Computed values

crystal, system, functional, ⟨r(Sn–O_lig)⟩ [Å], mean bond length ⟨Sn–OH⟩ [Å], mean Sn–O(H2O) bond length [Å], "hydrogen-bond number N_HB (donor: solute, acceptor: outer waters)", number of H-bonds accepted by the solute from the outer waters
[Sn(H3SiO4)(OH)(H2O)2] dissolved in water, "seesaw, singlet, ligand bound by 1 O, protonated at O ×3; ligand, in any protonation state: silicate", B3LYP-D4/C-PCM with 12 explicit outer waters, 2.130, 2.133, 2.600, 6, 8